First-principles data

According to ωB97M-V/SMD//B3LYP-D4 with no outer waters, the neutral complex [Cr(C2O4)(OH)(H2O)3] in water (octahedral, quartet, ligand bound by 2 carboxyl O; ligand, in any protonation state: oxalate) has a Cr IAO atomic charge of 1.51 e, an IAO charge on the oxalate ligand of -1.42 e, a mean IAO charge of the aqua ligands of 0.16 e, an IAO charge on the hydroxide ligand of -0.57 e, a highest IAO charge on any H atom of 0.443 e and a Cr spin population of 2.91.